{"compound": "Bi8Zr3Ti5O28", "space_group": "P1", "method": "r2SCAN, on the structure from r2SCANh", "electronic contribution to the dielectric constant (r2SCAN)": 5.76}
{"compound": "Zr4TaN7", "space_group": "C2", "method": "r2SCAN, on the structure from HSEsol", "electronic contribution to the dielectric constant (r2SCAN)": 11.26}
{"compound": "Ge9Si", "space_group": "I-4", "method": "r2SCAN, on the structure from r2SCANh", "electronic contribution to the dielectric constant (r2SCAN)": 15.80}
{"compound": "CaGe5(P2Se6)3", "space_group": "P1", "method": "r2SCAN, on the structure from r2SCAN+rVV10", "electronic contribution to the dielectric constant (r2SCAN)": 8.22}